First-principles data

r²SCAN predicts that a Ga atom (bonded to 5 O; 3.16 Å from the defect) at an O vacancy (charge +2; the missing O was bonded to 1 In and 2 Ga; nearest metals Ga at 1.7 Å, Ga at 1.8 Å, In at 2.1 Å, Ga at 3.0 Å and Ga at 3.2 Å) in amorphous In-Ga oxide (In:Ga = 1:1) (remark: not checked against measurements; a learned potential made the glass; without the cell's charged background, about 0.2 eV higher per unit of positive charge; with the core hole its sign may differ) has an initial-state Ga 1s core-level shift (CLS) from the mean Ga binding energy in the defect-free film of 0.05 eV and a Ga 1s binding energy shift in the initial-state approximation, relative to the same atom without the defect of -0.18 eV. r²SCAN-D4//ωB97X-D3(BJ) gives the gas-phase dissociation AlMe2(OtBu) → AlMe2 + OtBu (remark: not checked against measurements) a bond dissociation energy at 0 K of 4.81 eV. r²SCAN with HSE06 band edges gives arsenic in an interstitial position in ordered Hf$_{0.5}$Zr$_{0.5}$O$_2$ in P$\bar{1}$ (ordered alloy, under the most favorable growth conditions for the defect, Δμ_As = 0 eV relative to the elemental phase) (remark: a lower state may be missing; not checked against measurements) a defect formation energy E^f for a mid-gap Fermi level of 4.27 eV. r²SCAN+rVV10//rev-vdW-DF2 predicts that N$_2$H$_4$* → 2 NH$_2$* on NH-precovered Ir(111) (3.9 NH/nm²) (slab area 1.03 × 10⁻¹⁴ cm² per cell) (remark: the same calculation in rev-vdW-DF2 missed its lab check on clean surfaces' barriers; the layer has a lower arrangement that the search missed; the search may have missed a lower arrangement of the layer; any barrier to entering the layer is left out) has a transition-state energy relative to the gas-phase reactant of -1.06 eV. r²SCAN+rVV10 with HSE06 band edges + a hydrogenic model with r²SCAN's band mass gives interstitial Al in 2H-WS2 in P63/mmc (remark: a lower state may be missing) a (0/+) CTL above the VBM of 1.50 eV and a (0/+) CTL below the CBM of 0.08 eV. rev-vdW-DF2 predicts that the elementary step *HF → *F + *H on Rh(111) has a length of the breaking F-H bond in the transition state of 1.39 Å, a ν$_{imag}$ of the transition state (magnitude, slab frozen) of 753 cm^-1, a total net Bader charge of the adsorbed species in the TS geometry of -0.38 e and a zero-point vibrational energy correction to the forward reaction barrier of -0.14 eV. r²SCAN + spin-orbit coupling predicts that Ca3Au4 in R-3 (r2SCAN structure) has a ρλ along the a axis at constant λ of 29.2 ×10⁻¹⁶ Ω m², a product of bulk resistivity and electron mean free path for current along c, with constant mean free path of 22.8 ×10⁻¹⁶ Ω m² and a ρ·λ (constant-MFP model, with ρ taken as 3/Tr σ) of 26.7 ×10⁻¹⁶ Ω m². PBEsol ΔSCF on r²SCAN+rVV10 geometries predicts that a surface Mo atom (bonded to H and 10 Mo, and to C of the adsorbate; level with the adsorbate-free surface's top heavy atom; one of 2 alike) beside intact adsorbed RuCp2 on clean Mo(110) (surface concentration Γ = 0.89 nm⁻²) (remark: its lab check passed, but had no case like this; partly dissociated, with a bond stretched by over 18%) has a Mo 3d5/2 BE (vs. E$_F$, one-point calibration to experiment) of 227.68 eV and a Mo 3d5/2 CLS relative to the substrate component of -0.22 eV. r²SCAN predicts that an O atom (bonded to 4 Zn; 3.52 Å from the defect) at interstitial H (charge -1; as a hydroxyl; nearest metals Zn at 2.4 Å, Zn at 2.4 Å, In at 2.5 Å, In at 2.6 Å and Zn at 3.4 Å) in amorphous indium zinc oxide with an atomic In:Zn ratio of 1:3 (remark: not checked against measurements; a learned potential made the glass; it may ionize in a larger cell; metals trap two of the electrons, and in HSE06 such forms are almost never as stable as charge +1; without the cell's charged background, about 0.2 eV higher per unit of positive charge; with the core hole its sign may differ) has an initial-state O 1s core-level shift (CLS) from the mean O binding energy in the defect-free film of -0.19 eV and an O 1s binding energy shift in the initial-state approximation, relative to the same atom without the defect of 0.10 eV. GGA-PBEsol gives the band of the Ge-H stretch of GeH bonded to Ge and two Si (one mode per cell) at the reacting site after the step SnH4(g) → SnH3* + H* (at the two atoms of one dimer (bare Ge and bare Ge)) on otherwise H-passivated Si(001)-(2×1) surface (computational cell 2.4 nm² in area) (remark: the product may have lower forms) a harm. freq. of 2009 cm^-1. binary-encounter-Bethe (BEB) theory on Hartree-Fock orbitals with an ωB97M-V threshold predicts that gaseous Ni(dmamp)2 (name: bis(1-dimethylamino-2-methyl-2-propoxo)nickel) (remark: not checked against measurements; Hartree-Fock's electronic state may differ from DFT's) has a maximum total ionisation cross section by electron impact of 39.5 Å² and an electron energy at the ionization cross section maximum of 86 eV. rev-vdW-DF2 predicts that the reaction CHCCHO* + O* → CHCCO* + OH* on the Cu(111) surface (remark: this method missed its lab check) has an activation barrier with respect to the separately adsorbed reactants of 1.02 eV. r²SCAN predicts that Ni$_2$LaAsN in Cmcm (r2SCAN-relaxed structure, a < c < b) has a ρλ along the a axis at constant λ of 13.0 ×10⁻¹⁶ Ω m², a ρλ along the b axis at constant λ of 18.5 ×10⁻¹⁶ Ω m², a product of bulk resistivity and electron mean free path for current along c, with constant mean free path of 13.8 ×10⁻¹⁶ Ω m² and a ρ·λ (constant-MFP model, with ρ taken as 3/Tr σ) of 14.8 ×10⁻¹⁶ Ω m². r²SCAN predicts that Se on O's site in InGaZnO4 in P2/m (with its cations ordered, on the O site with 1 Ga + 3 In neighbours at a mean 2.15 Å, net spin 1 μB at charge +1 and 0 μB at charge 0, in a metastable form at charge +1) (remark: one charge is never the lowest (negative U); such values missed their lab check) has an effective vibrational energy ħΩ of the charge +1 state along the +1/0 configuration coordinate of 20 meV, a Franck–Condon shift d$_{FC}$ in charge state 0, from the geometry of charge state +1 of 0.68 eV, a Huang–Rhys factor for lattice relaxation after the charge-state change +1 → 0, evaluated in charge state 0 of 20, an effective vibrational energy ħΩ of the charge 0 state along the +1/0 configuration coordinate of 26 meV and a 0 K emission peak width (FWHM) for capture of a CBM electron by the +1 charge state of 0.42 eV. transition-state theory on optB88-vdW//r²SCAN+rVV10 (no better than guessing on published processes) gives the initial uptake of MoCl5 after the inhibitor (dimethylamino)trimethylsilane (100 Pa; a layer with a one-molecule gap in each cell wherever it stays) on (100)-oriented Cu$_2$O carrying 5.6 OH/nm² in bridge sites (simulating copper's native oxide) relative to an amorphous SiO$_2$ substrate carrying 4.1 OH/nm² (P$_{prec}$ = 10 Pa) (remark: r2SCAN+rVV10 missed its lab check on sticking probabilities; first steps on ideal surfaces, not a film's selectivity; one patch of a glass that a learned potential made; the slab has a lower form; this approach missed its lab check on selectivity; uptake on oxidised Cu may be too high) a log10 of the uptake rate on oxidised Cu over that on SiO$_2$ at 250 °C of 5.6. GGA-PBEsol predicts that F migration by the interstitial mechanism in rutile GeO2 in P42/mnm (path: the lowest for long-range travel along one line, charge +1) (remark: a rival form or path lies close; not checked against measurements) has a minimum eigenvalue of ΔP$_{ij}$ = P$_{ij}$(saddle) − ⟨P$_{ij}$(ground state)⟩, averaged over orientations, P being the elastic dipole tensor (positive for expansion) of -13.3 eV, an intermediate principal component of the activation elastic dipole, saddle point minus orientation-averaged ground state (positive if it expands the crystal) of -3.6 eV and a maximum eigenvalue of the elastic dipole difference P$_{saddle}$ − ⟨P$_{gs}$⟩, with ⟨ ⟩ the average over orientations (positive = expansive) of 9.0 eV. r²SCAN+rVV10 gives hydroxylated rutile SnO2(110), with 4.7 terminal OH and 4.7 bridging OH per nm², after adsorbing 3.1 HF per nm² (1.29 nm² cell) (remark: sensitive to the slab's thickness) a total number of ruptured back bonds in the cell of 0.0. r²SCAN ΔSCF on r²SCAN+rVV10 geometries gives an O atom (in C2H3O; bonded to C, and to Si of the surface) of reacted acetic acid (split into C2H3O (on N and Si) and OH (on Si)) on adsorbate-free β-Si$_3$N$_4$(0001) (surface concentration Γ = 0.67 nm⁻²) (remark: not checked against measurements; the surface is metastable, as it has a lower form; other products may be lower) an O 1s BE shift, initial-state part (reference: O bonded to C in gas-phase AcOH) of 2.72 eV. rev-vdW-DF2 gives RuO(C$_2$H$_4$)F$_3$* → RuOF$_3$* + C$_2$H$_4$* on Ru(0001) (remark: this method puts whole depositions too far uphill) a reaction energy relative to isolated adsorbed species, without coadsorbate interactions of -0.43 eV. rev-vdW-DF2 predicts that CH$_3$CH$_2$CH$_2$ on the Ni/Si-terminated NiSi(010) surface (b < a < c setting) has a shortest C–Si bond length between adsorbate and surface of 1.92 Å and a longest C–C bond in the adsorbed species of 1.53 Å. ωB97X-D3(BJ) predicts that the abstraction RuOF$_4$(g) + SiCl$_3$(g) → RuOF$_3$(g) + SiCl$_3$F(g) has a charge on Ru in the first product from Hirshfeld population analysis of 0.94 e, a d(Si–F) of the new bond in the second product of 1.58 Å, a Mayer bond order between the newly bonded Si and F atoms in the second product of 1.18 and a Hirshfeld charge on Si in the second product of 0.42 e. B2GP-PLYP-D3(BJ)//ωB97X-D3(BJ) predicts that cleavage of the InCl(OH)–Cl bond in gas-phase InCl$_2$(OH) (remark: not checked against measurements) has a bond dissociation energy at 0 K of 3.64 eV. ωB97X-D3(BJ) predicts that the transition state of the gas-phase silylation TaI5 + SiH4 → Ta(SiH3)I4 + HI (singlet path) has a r_H–I (forming bond) of 1.65 Å and a Mayer bond order of the forming H-I bond of 0.78. r²SCAN on r²SCAN+rVV10 geometries gives reacted SiH2(NHtBu)2 (split into C8H21N2Si (on Co and Si) and H (on Co and Si)) on clean CoSi$_2$(111) with the surface stacking sequence Si/Co/Si (surface concentration Γ = 0.91 nm⁻²) (remark: other products may be lower) a work function (WF) of the surface with the adsorbed species of 3.94 eV.